Simulation summary

According to r2SCAN on HSE06 geometries, Cl on O's site next to Ta on Zr's site in monoclinic ZrO2 (space group P21/c) (charge +1, spin 1/2, on the O site with 3 Zr at a mean 2.09 Å, about C1 symmetry, nucleus: O with 1 Ta at 2.09 Å and 3 Zr at 2.17 to 2.26 Å, 2.09 Å from the atom with the most spin) (remark: in a test radical the isotropic part was over 25% off the all-electron value) has an isotropic hyperfine parameter a for ¹⁷O of -4.27 MHz and an anisotropic part b of the ¹⁷O hyperfine interaction (A∥ = a$_{iso}$ + 2b) of -3.51 MHz.
According to r2SCAN on HSE06 geometries, a Nb-for-Hf substitution complexed with an interstitial H atom in monoclinic hafnium(IV) oxide (charge -1, spin 1/2, about C1 symmetry, nucleus: O with 3 Hf at 2.08 to 2.22 Å, 1 H at 2.14 Å and 1 Nb at 2.18 Å, 2.18 Å from the atom with the most spin) (remark: in a test radical the isotropic part was over 25% off the all-electron value) has an isotropic hyperfine parameter a for ¹⁷O of 0.84 MHz and an anisotropic part b of the ¹⁷O hyperfine interaction (A∥ = a$_{iso}$ + 2b) of -2.99 MHz.